DFT results

- gaseous Cu(allyl)2, name: bis(allyl)copper: B2GP-PLYP-D3(BJ)//ωB97X-D3(BJ) (remark: not checked against measurements) vertical ionization energy 6.39 eV, ionization energy (adiabatic) 5.48 eV, EA_v 0.70 eV, adiabatic electron affinity (anion optimises to a rearranged structure) 1.99 eV, vertical detachment energy (VDE) of the structurally rearranged anion 2.95 eV
- gaseous MgH(NMe2), name: (dimethylamido)hydridomagnesium: PBE0-D3(BJ)//ωB97X-D3(BJ) (remark: not checked against measurements) vertical ionization energy 7.39 eV, ionization energy (adiabatic) 7.14 eV, adiabatic electron affinity (EA_a) 0.41 eV, first VDE of the corresponding monoanion 0.94 eV